Calculated properties

| crystal | symmetry | case | functional | remark | result | observed |
|---|---|---|---|---|---|---|
| ordered W0.5Mo0.5S2 | P-3m1 | Br_S (site 3 of 4), 1/32 substitution | PBE+D3(BJ) | - | substitutional energy 1.95 eV | - |
| ClFLi2 | P4/mmm | (110)-oriented surface, 7.2 Å thick | PBEsol+D3(BJ) | doubtful: the cells may differ in a second way, such as a distortion that only some of them made, so their differences needn't come from the stated change | ionization energy 7.34 eV | - |
| tantalum pentoxide | Cmmm | (010)-oriented surface, 6.5 Å thick | LDA | - | electron affinity 4.12 eV | Ta2O5 (phase not stated): electron affinity = 3.3 eV |
| lanthanum aluminate | I4/mcm | F_i^{×}, 40-atom cell, chemical potentials of the pure elements | WC | doubtful: it includes the strain energy of another functional's geometry | formation energy E_f 1.21 eV | - |